trigonal ordered Hg0.5Zn0.5S (space group P3m1, #156) by DFT (PBE) → Debye temperature from elastic constants 223.8 K